Relaxed structures from a DFT study of the aqueous cleavage of the Si-N bond of SiF3-NHSiH3 (a cluster model of silicon nitride) by water (helped by NH4⁺); 3 further explicit waters

They can include metastable forms and fragments. Learned potentials proposed many of the starting structures.

An intermediate (3 F, 16 H, 2 N, 4 O and 2 Si atoms, charge +1, singlet), relaxed in B3LYP-D4 in a continuum of water:
27
pbc="F F F"
F 2.128 2.024 -1.071
Si 1.124 0.808 -0.48
F 2.358 -0.338 -0.451
F -0.261 1.752 -0.598
N 0.839 0.304 -2.374
Si -0.136 -1.151 -2.814
O -0.032 -0.62 -0.062
N -1.007 1.87 2.441
O 1.318 1.241 1.177
O 0.835 -2.655 1.341
O -2.461 -0.094 0.906
H 1.776 0.215 -2.785
H -0.072 -1.254 -4.292
H 0.485 -2.341 -2.207
H -1.531 -0.93 -2.394
H -3.107 0.194 0.241
H -2.869 -0.858 1.346
H -1.002 1.738 3.458
H -1.693 1.225 2.004
H 0.44 1.129 -2.839
H -1.267 2.84 2.232
H -0.053 1.655 2.033
H 2.009 0.75 1.643
H 1.29 -3.307 0.784
H 0.34 -1.389 0.473
H 1.494 -2.398 2.006
H -0.946 -0.411 0.282
